Computed values

With r2SCAN, we obtain for Sr2ScPaO6 in P21/c a conduction-band density-of-states effective mass of 20 m_0, a CB effective density of states at 300 K of 2.2e+21 per cm³, an energy offset of the second conduction band from the first of 0.00 eV, a m$_h$* of 2.2 m_0, a m$_{dh}$* of 5.5 m_0 and a N$_V$ (300 K) of 3.3e+20 per cm³. Calculations on LiHfON in P4/mmm with r2SCAN yield a conduction-band density-of-states effective mass of 0.29 m_0, a CB effective density of states at 300 K of 3.9e+18 per cm³, an energy offset of the second conduction band from the first of 4.81 eV, a m$_h$* of 0.22 m_0, a m$_{dh}$* of 0.62 m_0 and a N$_V$ (300 K) of 1.2e+19 per cm³. With r2SCAN+U, we obtain for the manganese aluminum oxide MnAlO$_3$ in P-1 a conduction-band density-of-states effective mass of 13 m_0, a CB effective density of states at 300 K of 1.2e+21 per cm³, an energy of the next same-spin conduction band above the lowest conduction band of 1.78 eV, a m$_h$* of 3.3 m_0, a m$_{dh}$* of 4.2 m_0 and a N$_V$ (300 K) of 2.1e+20 per cm³. With r2SCAN+rVV10, we obtain for C$_{16}$H$_{16}$ClNO$_2$S$_2$ in Pc a conduction-band density-of-states effective mass of 7.4 m_0, a CB effective density of states at 300 K of 5e+20 per cm³, an energy offset of the second conduction band from the first of 0.00 eV, a m$_h$* of 20 m_0, a m$_{dh}$* of 13 m_0 and a N$_V$ (300 K) of 1.2e+21 per cm³. Calculations on Li$_2$Co(CO$_3$)$_2$·4H$_2$O in C2/c with r2SCAN+U+rVV10 yield a conduction-band density-of-states effective mass of 31 m_0, a CB effective density of states at 300 K of 4.3e+21 per cm³, an energy of the next same-spin conduction band above the lowest conduction band of 0.00 eV, a m$_h$* of 18 m_0, a m$_{dh}$* of 12 m_0 and a N$_V$ (300 K) of 1e+21 per cm³. With r2SCAN+rVV10, we obtain for CsKSiSe$_3$ in C2/m a conduction-band density-of-states effective mass of 1.1 m_0, a CB effective density of states at 300 K of 3e+19 per cm³, an energy offset of the second conduction band from the first of 0.91 eV, a m$_h$* of 3.4 m_0, a m$_{dh}$* of 3.6 m_0 and a N$_V$ (300 K) of 1.7e+20 per cm³. With r2SCAN+U, we obtain for NaAgFeCl4 in I212121 a conduction-band density-of-states effective mass of 24 m_0, a CB effective density of states at 300 K of 2.9e+21 per cm³, an energy of the next same-spin conduction band above the lowest conduction band of 0.00 eV, a m$_h$* of 4.7 m_0, a m$_{dh}$* of 4.1 m_0 and a N$_V$ (300 K) of 2.1e+20 per cm³. Calculations on MgCoO(PO$_4$) in P-1 with r2SCAN+U yield a conduction-band density-of-states effective mass of 7.3 m_0, a CB effective density of states at 300 K of 5e+20 per cm³, an energy of the next same-spin conduction band above the lowest conduction band of 0.04 eV, a separation between the spin-up and spin-down conduction band minima of 0.08 eV, a m$_h$* of 1.2 m_0 and a m$_{dh}$* of 1.2 m_0.